Computed values

With rev-vdW-DF2, we obtain for N in a subsurface interstitial site of stepped Ru(10-15) (1.0 N atoms/nm², lowest-energy site 2.15–4.3 Å below the surface) a lowest of three vibrational eigenfrequencies with only the N atom free to move of 418 1/cm, a middle of the three vibrational frequencies of N (host atoms fixed) of 533 1/cm and a ν_max(N) (highest of 3 modes, fixed host) of 537 1/cm.
Calculations on subsurface interstitial N under the Al/Ru-terminated RuAl(110) surface (the most weakly bound atom of an adsorbed layer of 5.3 N atoms/nm² (4 per cell), with the others left on the surface, most stable site up to 2.15 Å deep) with rev-vdW-DF2 yield a lowest of three vibrational eigenfrequencies with only the N atom free to move of 386 1/cm, a middle of the three vibrational frequencies of N (host atoms fixed) of 512 1/cm and a ν_max(N) (highest of 3 modes, fixed host) of 636 1/cm.
Calculations on an extra N atom in amorphous Ta50N32O18 (in one cell, at the most stable site, with nearby atoms Ta 2.06, Ta 2.11, Ta 2.14, Ta 2.20 Å away) with r²SCAN (remark: a most stable site has a host atom moved to another place, and a lower one may have been missed; a learned potential made the glass) yield a vibration frequency of the softest of the three nitrogen modes in a static host of 327 1/cm, a N vibrational frequency (host atoms fixed, middle of three modes) of 447 1/cm and a nitrogen vibrational wavenumber in the fixed host (highest of three modes) of 600 1/cm.
Calculations on a single N atom inserted into amorphous W36Si14N50 (in one cell, at the most stable site, with nearby atoms Si 1.69, W 1.87, W 2.17 Å away) with r²SCAN (remark: a learned potential made the glass) yield a vibration frequency of the softest of the three nitrogen modes in a static host of 365 1/cm, a N vibrational frequency (host atoms fixed, middle of three modes) of 567 1/cm and a nitrogen vibrational wavenumber in the fixed host (highest of three modes) of 964 1/cm.